{"compound": "NiAlAsSe", "space_group": "R3m, No. 160", "method": "BEEF-vdW", "formation energy [eV/atom]": -0.27}
{"compound": "In4Al2N5Sb", "space_group": "P3m1", "method": "MACE-MPA-0 (machine-learned potential)", "remark": "doubtful: it includes the strain energy of another functional's geometry", "formation energy [eV/atom]": -0.32}